Q: What does r2SCAN on r2SCAN+rVV10 geometries give for a surface O atom (bonded to 2 Al, and to Al of the adsorbate; level with the adsorbate-free surface's top heavy atom) beside the adsorbed product of the step O-AlMeCl* + O3 → O-AlCl(OOOMe)* (earlier: AlMe2Cl monomer binds at O-H and loses Me as CH4) on hydroxylated α-Al2O3(0001) surface with 15.3 bridging OH groups per nm² (coverage 0.73 × 10¹⁴ cm⁻²) (remark: the product may have lower forms)?
A: The ground-state QTAIM charge of O is -1.65 e and the atoms-in-molecules (AIM) charge on O with the core vacancy present and its charge counted is -0.92 e.

Task: estimate the r2SCAN-D4//ωB97X-D3(BJ) (ωB97X-V for some structures) result for the protonolysis reaction W(NH2)F5(g) + NH3(g) → W(NH2)2F4(g) + HF(g) (remark: the same calculation in ωB97M-V missed its lab check on activation energies).
Answer: enthalpy barrier at 298 K with respect to the free reactants on the singlet potential energy surface 56.3 kJ mol⁻¹

Task: estimate the rev-vdW-DF2 result for the Pt(111) surface reaction Cp + O → cyclo[CCHCHCHCH] + OH (all species adsorbed) (remark: this method missed its lab check).
Answer: activation barrier with respect to the separately adsorbed reactants 1.66 eV

Q: What does r2SCAN with semicore states give for an In atom (bonded to 6 O at 2.08 to 2.33 Å) in a-In-Zn-O (cation ratio In:Zn = 5:1) (quenched, defect-free, sample ID 6) (remark: such values missed their lab check, which had only other elements; a learned potential made the glass)?
A: The ¹¹⁵In NQCC (C_Q) is -204 MHz.

Task: estimate the r2SCAN+rVV10 result for the band of the Si-Ge stretch of GeH3 bonded to Si (mixed with the motion of the slab's own bonds; one mode per cell) at the reacting site after the step GeH4(g) → GeH3* + H* (at the two atoms of one dimer (bare Si and bare Si)) on clean (2 × 1) Si(001) surface (2.4 nm² surface cell) (remark: not checked against measurements; the product may have lower forms).
Answer: I_IR per cell (E ⊥ surface) 0.1 km/mol

Q: What does DD-PBE0 on HSE06 geometries give for Ir on Ga's site in zinc-blende GaAs (F-43m) (charge +1, spin 1/2, about C3v symmetry, nucleus: As with 1 Ir at 2.40 Å and 3 Ga at 2.48 Å, 2.4 Å from the atom with the most spin) (remark: sensitive to the k-mesh)?
A: The integrated spin magnetization in the atom's Voronoi volume is 0.148 electrons.

Task: estimate the LAK on r2SCAN geometries result for an O atom (bonded to 3 Ga; 2.49 Å from the defect) at interstitial H (charge -1; as H on metal; nearest metals In at 1.8 Å, In at 2.2 Å, In at 2.5 Å, Ga at 3.0 Å and Ga at 3.2 Å) in a-In-Ga-O (cation ratio In:Ga = 1:1) (remark: such values missed their lab check; a learned potential made the glass; usually not the lowest form at this charge).
Answer: ¹⁷O quadrupolar coupling constant C_Q 5.86 MHz

Q: What does r2SCAN give for m-phase HfO2 (P21/c) containing aluminum at 9.38% and phosphorus at 9.38% of all cations (relaxed lattice parameters and positions (zero stress), one Hf26Al3P3O64 SQS, no configurational averaging) (remark: not checked against measurements)?
A: The mean electronic dielectric constant is 4.23.